Calculated properties

## SiHF3 adsorbed on Co/Si-terminated CoSi(100)
r²SCAN+rVV10//rev-vdW-DF2 results
remark: the same calculation in rev-vdW-DF2 missed its lab check on binding energies; the slab's lower magnetic state isn't used
harmonic free energy of adsorption at 10 Pa (200 °C): -0.24 eV
harmonic free energy of adsorption at 10 Pa (300 °C): 0.00 eV
harmonic free energy of adsorption at 10 Pa (400 °C): 0.24 eV

## Hf₀.₅Zr₀.₅O₂:Ge (Pca2₁, Ge on 6.25% of cation sites), (001) epitaxial film, biaxial strain of -2%, alloy modelled by one Hf₁₅Zr₁₅Ge₂O₆₄ SQS, spatially uniform switching by oxygen transit through the metal planes, via Pbcm
HSE06 on r²SCAN+rVV10 geometries results
calculated band gap (at the transition state): 5.33 eV

## cubic indium oxide, Nb(In), charge +2, on the In site with 6 O at 2.13 to 2.23 Å, atom: In with 6 O at 2.15 to 2.32 Å, 3.4 Å from the defect
r²SCAN ΔSCF results
remark: such values missed their lab check, which had only other elements
core-level In 3d binding-energy shift (relative to the same site in the perfect crystal): 0.83 eV
core-level In 3d binding-energy shift (relative to the mean over In's sites in the perfect crystal): 0.79 eV
initial-state part of the In 3d shift (relative to the same site in the perfect crystal): 0.85 eV
final-state (screening) part of the In 3d shift (relative to the same site in the perfect crystal): -0.02 eV

## attack of aqueous HF₂⁻ on the SiGe cluster model Si(GeH₃)₂(OH)-SiH₃ with cleavage of the Si–Si bond, 3 additional explicit water molecules, 1 M etchant, associative mechanism
ωB97M-V/SMD//B3LYP-D4 results
remark: this method missed its lab check; the vibrations don't confirm a saddle
Gibbs energy of the third transition state relative to the separated reactants (H transfer, 25 °C): 67.7 kJ/mol

## the gas-phase dissociation CoCp(C2H4)⁺ → CoCp + C2H4⁺
ωB97M-V//ωB97X-D3(BJ) results
remark: not checked against measurements
dissociation energy at 0 K: 5.21 eV

## the reaction SiH3N(CH3)2* → N(CH3)2* + SiH3* on Si-terminated IrSi(011) (axes b < a < c) precovered with 3.8 PF3 per nm², 1.57 nm² cell
r²SCAN+rVV10//rev-vdW-DF2 results
remark: the same calculation in rev-vdW-DF2 missed its lab check on clean surfaces' barriers; only an estimate, as no saddle converged; the clean surface's value is doubtful; it binds differently on the clean surface
energy of the transition state less that on the clean surface, both relative to the gas: 2.29 eV

## hafnon (hafnium silicate), Zr(Hf)
r²SCAN results
unpaired electrons (charge 0): 0.0
unpaired electrons (charge -1): 1
local moment on the Zr atom (charge -1, in its PAW sphere): 0.65 μB

## gas-phase reaction SiF3(NHiPr) → SiHF3 + HN=CMe2
transition-state theory on r²SCAN-D4//PBE0-D3(BJ) results
remark: not checked against measurements
log10 of the high-pressure rate constant in s⁻¹ (200 °C): -17.3
log10 of the high-pressure rate constant in s⁻¹ (300 °C): -12.0
log10 of the high-pressure rate constant in s⁻¹ (400 °C): -8.3